According to rSCAN, arsenopyrite iron arsenide sulfide (remark: doubtful) has a hole conductivity effective mass (directional harmonic mean) of 1.429 m_e.
According to SCAN, Ta₄Co₇Cu in C2/m, monoclinic has a density of electronic states g(E) within roughly 0.4 eV on either side of the Fermi level of 1.173 states/eV per atom.
At the PBEsol level, Li₄Na₂HgPb in P4/mmm, tetragonal (under biaxial strain of +1.6% in the (001) plane) shows an average volume per atom of 21.1 Å3/atom.
At the PBE level, SrPbO₃ (strontium metaplumbate) in Pm3̄m, cubic (lattice fixed to that of SrTiO₃) shows a G_VRH of 101.7 GPa, an E_VRH of 276.2 GPa, a c11 of 600.9 GPa, a c12 of 187.5 GPa, a c44 of 60.48 GPa and a ν (Hill average) of 0.358.